{"formula": "NaCl-type AlAs", "xc": "PW91", "remark": "doubtful: it includes the strain energy of another functional's geometry", "energy relative to the Pa-3 phase [meV/atom]": 144.7}
{"formula": "MgO2", "sg": "P42/mnm, #136", "xc": "revTPSS", "remark": "doubtful: it includes the strain energy of another functional's geometry", "energy relative to the Pa-3 phase [meV/atom]": 914.6}
{"formula": "cassiterite (SnO2)", "xc": "DFT (PBE)", "energy relative to the Pa-3 phase [meV/atom]": -100.7}